| Crystal | Symmetry | Functional | Perceptual lightness L* | CIE 1976 a* coordinate | b* coordinate in CIELAB colour space | CIE 1976 a,b chroma |
|---|---|---|---|---|---|---|
| VMn3Co4 | I4/mmm | DFT (r2SCAN) | 82 | -1 | 3 | 3 |